Ti3C (titanium carbide) [R-3c] by MACE-MPA-0 (machine-learned potential) -> formation energy -0.46 eV atom⁻¹
NaCaCdSb [F-43m] by HSEsol -> calculated lowest direct band-gap energy E_dir 0.272 eV